r²SCAN gives TiVFe (Amm2) a calculated band gap of 0.0 eV.

r²SCAN gives Hf₂TaVGe₂ (Immm) an interband ε2 (3 eV) of 14 and an interband ε2 (5 eV) of 10.

r²SCAN+rVV10 gives C₂₀H₁₈S₂ (Cmc2₁) a mean Bader basin volume (C) of 11.0 Å³, a mean Bader basin volume (H) of 6.4 Å³ and a mean Bader basin volume (S) of 25.3 Å³.

r²SCAN gives La₂Rh₃SnGe₄ (P-4m2) a unscreened plasma energy of free electrons of 4.01 eV, a least unscreened plasma energy over polarisations of 1.85 eV, a lowest plasmon of 15.39 eV, a sunlight absorbed by an opaque piece of 45 %, a daylight through a 10 nm film of 28 % and a width of hyperbolic range of 0.00 eV.